With r2SCAN, we obtain for the (10-11) surface of V2AlC MAX phase in P63/mmc (ending in half a plane of C over Al) a mean tensile surface stress (τ11 + τ22)/2 of 1.3 N/m.
With HSE06, we obtain for Cd vacancy in Cd4BeSe5 in I-4 (remark: further charges may be stable) a (2+/0) CTL above the VBM of 0.45 eV, a (2+/0) CTL below the CBM of 1.52 eV, a (0/2−) CTL above the VBM of 0.86 eV and a (0/2−) CTL below the CBM of 1.12 eV.
Calculations on an O vacancy (VO) in Al4GeO8 in C2/m, #12 (site 4i at 0.36 0 0.54) with r²SCAN with HSE06 band edges (remark: further charges may be stable) yield a (2+/0) CTL above the VBM of 3.92 eV and a (2+/0) CTL below the CBM of 2.03 eV.
With r2SCAN, we obtain for the (121) surface of YScS3 in Pnma (ending in S over 2 S, S and S, from the bulk band edges) a conduction band minimum below the vacuum level of 4.19 eV.
With r2SCAN, we obtain for the (102) face of β-CuAgPO4 (AgO-terminated, with half a plane of O, half a plane of O, P, Cu, PO and 2 O beneath) a position of filled surface states above the valence band edge of 0.24 eV, an energy of the lowest unoccupied surface state below the CBM of 0.33 eV and a mean tensile surface stress (τ11 + τ22)/2 of 0.1 N/m.
Calculations on the (100) face of NiLaSb2 in P4/nmm, #129 (NiLaSb2-terminated, with NiLaSb2 beneath) with r2SCAN yield a surface energy σ of 0.83 J m⁻².
With r²SCAN with HSE06 band edges, we obtain for a N-on-O substitution (NO) in Nb2O14S3 in Pna2_1, #33 (site 4a at 0.21 0.47 0.04) (remark: further charges may be stable) a ZPL energy for electron capture by the 0 charge state of 2.42 eV, a relaxation energy for electron capture in charge state 0 of 1.28 eV, an average vibrational quantum for electron capture by a centre of charge 0 of 83 meV, a lower-bound estimate of the Huang–Rhys parameter S for electron trapping in charge state 0 of 15.4, a classical NMP barrier (e⁻ capture, initial charge state 0) of 0.25 eV and an Eem (radiative e⁻ capture, initial charge 0) of 1.14 eV.
Calculations on Se on the Bi site (SeBi) in tetradymite-type Bi2Te2Se (in the growth that favours it most) with r²SCAN+rVV10 with HSE06 band edges yield an E_form (EF at midgap) of 1.26 eV.